Computed values

When gaseous ScHCl2⁻ (doublet, anion of: dichlorohydridoscandium) is calculated with ωB97X-D3(BJ), the net atomic charge of scandium in the Hirshfeld scheme is 0.11 e, the net atomic charge of hydrogen in the Hirshfeld scheme is -0.29 e, the q_Hirshfeld per Cl atom is -0.41 e, the Hirshfeld Nα − Nβ for the Sc atom is 0.96, the Hirshfeld Nα − Nβ for the H atom is 0.01 and the unpaired spin population on each chlorine from Hirshfeld analysis is 0.02.

When gaseous Sc(OMe)3⁺ (doublet, cation of: trimethoxoscandium) is calculated with ωB97X-D3(BJ), the net atomic charge of scandium in the Hirshfeld scheme is 0.96 e, the lowest Hirshfeld charge on a single methoxo ligand is -0.15 e, the highest charge on one methoxido ligand from Hirshfeld population analysis is 0.34 e, the Hirshfeld Nα − Nβ for the Sc atom is 0.01, the minimum Hirshfeld spin population on a single methoxide ligand is 0.01 and the maximum spin population on one MeO ligand (Hirshfeld) is 0.96.

We ran ωB97X-D3(BJ) on gaseous Sc(NH2)2⁻ (singlet, anion of: diamidoscandium) and found that its net atomic charge of scandium in the Hirshfeld scheme is -0.29 e and its Hirshfeld q(NH2) per ligand is -0.35 e.

We ran ωB97X-D3(BJ) on gaseous ScF3 (name: scandium trifluoride) and found that its net atomic charge of scandium in the Hirshfeld scheme is 0.99 e and its q_Hirshfeld per F atom is -0.33 e.

We ran ωB97X-D3(BJ) on gaseous ScOF (name: fluorooxoscandium) and found that its net atomic charge of scandium in the Hirshfeld scheme is 0.96 e, its net atomic charge of oxygen in the Hirshfeld scheme is -0.58 e and its net atomic charge of fluorine in the Hirshfeld scheme is -0.39 e.